When ordered CdSe0.5Te0.5 (Cm) is calculated with PBEsol, the shortest Cd–X distance (X any atom) is 2.640 Å.